Calculated properties

PET-MAD-S 1.6 (machine-learned potential) predicts that α-quartz silicon dioxide has an energy difference ΔE vs. the rutile-type polymorph of -143.4 meV/atom.